Simulation summary

1. Ag2HgS2Se2Sn (C2), Au_Ag defect, 25% Au substitution: HSE06 calculated widest gap near the Fermi level 1.176 eV, calculated gap between filled and empty levels 1.176 eV
2. Pt3Se10SnZr (P3m1), As_Se defect (site 7 of 10), sublattice concentration 1/30: HSE06+D3(BJ) density of states within about 0.4 eV of the Fermi level 0.115 states/eV per atom